Simulation summary

| crystal | space group | theory | result |
|---|---|---|---|
| AlNiCa | Pbcm | r²SCAN | Ca-3d N(EF) per eV per Ca atom 0.34; Ni-3d N(EF) per eV per Ni atom 0.30; Al-3p N(EF) per eV per Al atom 0.37 |
| La2Cu3InSn4 | P-4m2 | r²SCAN | La-5d N(EF) per eV per La atom 0.22; La-4f N(EF) per eV per La atom 0.076; Cu-3d N(EF) per eV per Cu atom 0.045; In-5s N(EF) per eV per In atom 0.031; In-5p N(EF) per eV per In atom 0.039; Sn-5s N(EF) per eV per Sn atom 0.018 |
| Al₄Co₃ | R3̄m | r²SCAN | Co-3d N(EF) per eV per Co atom 1.06; Al-3p N(EF) per eV per Al atom 0.25 |
| Rh₆Y₅Ca | Immm | r²SCAN | Ca-3d N(EF) per eV per Ca atom 0.16; Y-4d N(EF) per eV per Y atom 0.29; Rh-4d N(EF) per eV per Rh atom 0.30 |
| CaAuInAl | Amm2 | r²SCAN | Ca-3d N(EF) per eV per Ca atom 0.31; Au-5d N(EF) per eV per Au atom 0.047; In-5s N(EF) per eV per In atom 0.033; In-5p N(EF) per eV per In atom 0.32; Al-3p N(EF) per eV per Al atom 0.25 |
| Sr2LaAg3 | Cmmm | r²SCAN | Sr-4d N(EF) per eV per Sr atom 0.75; La-5d N(EF) per eV per La atom 1.33; La-4f N(EF) per eV per La atom 0.14; Ag-4d N(EF) per eV per Ag atom 0.049 |
| Al₄Co₅Mg | P4/mmm | r²SCAN | Co-3d N(EF) per eV per Co atom 0.32; Al-3p N(EF) per eV per Al atom 0.086 |
| Ag₅Zr₃ | P4/mmm | r²SCAN | Zr-4d N(EF) per eV per Zr atom 0.81; Ag-4d N(EF) per eV per Ag atom 0.029 |
| Al₂Au₃Pd₃ | P6̄2m | r²SCAN | Pd-4d N(EF) per eV per Pd atom 0.31; Au-5d N(EF) per eV per Au atom 0.11; Al-3p N(EF) per eV per Al atom 0.53 |
| GaIn₂Au₃ | Cmcm | r²SCAN | Au-5d N(EF) per eV per Au atom 0.084; In-5s N(EF) per eV per In atom 0.11; In-5p N(EF) per eV per In atom 0.41; Ga-4s N(EF) per eV per Ga atom 0.091; Ga-4p N(EF) per eV per Ga atom 0.39 |
| SnGa₃Ag₄Ca₂ | P4̄m2 | r²SCAN | Ca-3d N(EF) per eV per Ca atom 0.45; Ag-4d N(EF) per eV per Ag atom 0.076; Ga-4s N(EF) per eV per Ga atom 0.063; Ga-4p N(EF) per eV per Ga atom 0.65; Sn-5s N(EF) per eV per Sn atom 0.065; Sn-5p N(EF) per eV per Sn atom 0.42 |
| Ag₄PtBa₇ | Cm | r²SCAN | Ba-5d N(EF) per eV per Ba atom 0.73; Pt-5d N(EF) per eV per Pt atom 0.038; Ag-4d N(EF) per eV per Ag atom 0.015 |
| GaMoNbTi | P4mm | r²SCAN | Ti-3d N(EF) per eV per Ti atom 0.44; Nb-4d N(EF) per eV per Nb atom 0.55; Mo-4d N(EF) per eV per Mo atom 0.18; Ga-4s N(EF) per eV per Ga atom 0.007; Ga-4p N(EF) per eV per Ga atom 0.15 |
| Co₃EuO₆ | C2/m | r2SCAN+U | Eu-5d N(EF) per eV per Eu atom 0.003; Eu-4f N(EF) per eV per Eu atom 1.33; Co-3d N(EF) per eV per Co atom 0.13; O-2p N(EF) per eV per O atom 0.074 |
| Zn₃Mg | P6₃/mmc | r²SCAN | Zn-3d N(EF) per eV per Zn atom 0.006 |
| TiHfB₄ | Immm | r²SCAN | Hf-5d N(EF) per eV per Hf atom 0.15; Ti-3d N(EF) per eV per Ti atom 0.34; B-2p N(EF) per eV per B atom 0.030 |